Relaxed structures from a DFT study of Bi on Al's site in In3AlAs4 (P-43m)

They can include metastable forms and reference structures, such as a clean host or a free molecule. Learned potentials proposed many of the starting structures, and made any amorphous part.

A periodic cell (Al5As24BiIn18, charge +1, net moment 1 μB), relaxed in DD-RSH-CAM:
48
Lattice="-5.9727 -5.9727 5.9727 -5.9727 5.9727 5.9727 -5.9727 0 -11.9455" pbc="T T T"
As -10.346 4.362 -7.566
As -7.378 1.401 -7.422
In -8.89 -2.918 -6.005
Al -5.952 0 -5.985
In -8.885 2.924 -5.928
As -13.353 -1.434 -4.562
As -4.565 1.459 -4.577
As -7.373 -1.394 -4.537
As -10.515 1.424 -4.544
As -10.341 -4.372 -4.372
In -3.06 -0.025 -3.054
In -5.979 -2.988 -2.996
In -14.868 0.037 -3.026
In -8.959 0.002 -2.992
In -11.967 -2.919 -2.919
In -11.899 2.937 -2.926
As -7.407 1.437 -1.452
As -10.507 -1.388 -1.404
As -4.558 -1.431 -1.444
As -13.364 1.409 -1.395
As -10.497 4.54 -1.421
In -8.963 -2.969 -0.003
Al -11.931 0.004 0.041
Al -5.991 0.002 -0.042
Bi -0.002 -0.001 -0.001
In -8.958 2.964 -0.002
As -13.362 -1.432 1.443
As -7.416 -1.392 1.401
As -10.511 1.437 1.448
As -4.555 1.406 1.391
As -7.423 4.539 1.42
In -5.953 -2.918 2.918
In -6.019 2.933 2.922
In -11.939 -2.985 2.995
In -8.96 0.001 2.988
In -3.05 0.038 3.023
In -14.861 -0.026 3.051
As -7.58 -4.371 4.37
As -10.546 -1.391 4.536
As -7.405 1.423 4.541
As -4.566 -1.433 4.56
As -13.357 1.459 4.575
In -9.035 2.923 5.924
In -9.031 -2.918 6.002
Al -11.97 0.002 5.985
Al -5.974 0.011 5.972
As -10.541 1.401 7.422
As -7.576 4.359 7.564

A periodic cell (Al5As24BiIn18), relaxed in DD-RSH-CAM:
48
Lattice="-5.9727 -5.9727 5.9727 -5.9727 5.9727 5.9727 -5.9727 0 -11.9455" pbc="T T T"
As -10.33 4.327 -7.573
As -10.537 -1.419 -7.376
As -7.364 1.385 -7.434
Bi -11.937 -5.963 -5.959
In -8.888 -2.9 -5.978
Al -11.938 0.018 -5.962
Al -5.928 0.014 -5.994
In -8.87 2.916 -5.949
As -13.342 -1.422 -4.556
As -4.557 1.479 -4.591
As -7.348 -1.37 -4.537
As -10.508 1.439 -4.536
As -13.553 4.316 -4.352
As -10.303 -4.316 -4.327
In -3.044 0.019 -3.052
In -5.976 -2.968 -2.979
In -14.864 0.012 -2.996
In -8.959 0.005 -2.994
In -11.947 -2.906 -2.906
In -11.915 2.921 -2.895
As -7.401 1.443 -1.453
As -10.513 -1.355 -1.382
As -4.527 -1.426 -1.445
As -13.37 1.401 -1.357
As -10.482 4.54 -1.422
Al -5.965 0.014 -0.06
In -8.95 -2.932 0.003
In -8.952 2.968 0.006
Al -11.938 0.013 0.083
As -7.392 -1.357 1.396
As -4.53 1.402 1.374
As -7.42 4.539 1.435
As -13.372 -1.434 1.462
As -10.506 1.45 1.47
In -5.959 -2.907 2.922
In -5.984 2.923 2.914
In -11.928 -2.976 3
In -8.945 0.011 3.002
In -3.038 0.01 3.01
In -14.863 0.015 3.055
As -7.592 -4.331 4.35
As -10.553 -1.367 4.547
As -7.394 1.438 4.55
As -13.348 1.473 4.599
In -9.018 -2.9 5.985
Al -11.972 0.013 6.01
In -9.036 2.914 5.959
As -10.54 1.387 7.449

A periodic cell (Al5As24BiIn18, charge -2), relaxed in DD-RSH-CAM:
48
Lattice="-5.9727 -5.9727 5.9727 -5.9727 5.9727 5.9727 -5.9727 0 -11.9455" pbc="T T T"
As -7.34 1.386 -7.428
In -8.905 -2.815 -6.068
Al -5.894 0.03 -5.973
In -8.891 2.941 -5.974
Bi -11.398 5.519 -5.419
As -7.347 -1.342 -4.569
As -4.499 1.476 -4.553
As -10.522 1.44 -4.548
As -10.238 -4.055 -4.257
In -6.039 -2.966 -2.967
In -8.985 -0.016 -3.008
In -12.039 -2.814 -2.923
In -2.912 0.16 -2.935
In -11.944 2.957 -2.93
As -4.538 -1.388 -1.507
As -7.409 1.435 -1.458
As -10.546 -1.335 -1.364
As -13.388 1.403 -1.365
As -10.501 4.523 -1.391
Al -5.955 0.005 -0.06
In -8.946 -2.952 -0.045
In -8.948 2.974 0.02
Al -11.957 0.031 0.09
As -4.529 1.448 1.308
As -7.407 -1.366 1.381
As -7.45 4.582 1.438
As -13.357 -1.446 1.457
As -10.536 1.476 1.478
As -1.717 -1.692 1.649
In -15.024 -0.041 2.909
In -6.012 2.928 2.862
In -11.911 -2.977 3
In -6.119 -2.976 2.998
In -8.97 0.012 2.98
In -3.054 0.071 2.979
As -4.321 4.271 4.263
As -4.615 -1.37 4.494
As -13.415 1.393 4.531
As -7.413 1.451 4.53
As -10.544 -1.37 4.555
As -7.269 -4.597 4.652
In -8.915 -2.983 5.821
In -9.082 2.937 5.917
Al -11.992 0.027 5.993
Al -5.976 0.018 5.973
As -7.45 -1.369 7.341
As -10.61 1.442 7.421
In -8.958 0.065 8.912

A periodic cell (Al5As24BiIn18, charge -1, net moment 1 μB), relaxed in DD-RSH-CAM:
48
Lattice="-5.9727 -5.9727 5.9727 -5.9727 5.9727 5.9727 -5.9727 0 -11.9455" pbc="T T T"
As -10.491 -1.427 -7.413
As -7.386 1.342 -7.434
In -8.907 -2.936 -5.953
Al -11.908 -0.001 -5.994
Al -5.93 0.003 -6.003
In -8.903 2.864 -5.952
As -13.321 -1.435 -4.577
As -4.562 1.45 -4.589
As -13.289 4.531 -4.611
As -7.342 -1.376 -4.541
As -10.533 1.413 -4.509
As -10.258 -4.265 -4.188
In -5.99 -2.98 -2.962
In -14.882 -0.053 -2.985
In -8.964 -0.02 -2.987
In -3.07 -0.05 -3.046
In -12.027 2.957 -2.98
In -11.984 -2.901 -2.858
As -7.403 1.444 -1.464
As -4.523 -1.478 -1.408
As -13.387 1.396 -1.376
As -10.524 4.485 -1.428
As -10.526 -1.35 -1.346
Al -5.962 0.015 -0.083
In -8.956 -2.943 0.021
In -8.953 2.966 0.011
Al -11.948 0.037 0.08
As -13.392 -1.441 1.433
As -7.381 -1.347 1.378
As -4.524 1.353 1.381
As -10.51 1.447 1.484
As -7.397 4.512 1.453
In -5.963 -2.918 2.922
In -2.938 -0.096 2.911
In -5.981 2.854 2.933
In -11.936 -2.973 2.979
In -8.958 -0.022 3.008
In -14.87 -0.048 3.093
As -7.73 -4.248 4.26
As -4.37 4.263 4.372
As -10.589 -1.366 4.563
As -7.42 1.405 4.568
As -13.36 1.452 4.619
Bi -5.653 -5.523 5.649
In -9.055 -2.902 6.013
Al -11.97 0.031 6.033
In -8.939 2.958 6.056
As -10.509 1.392 7.454
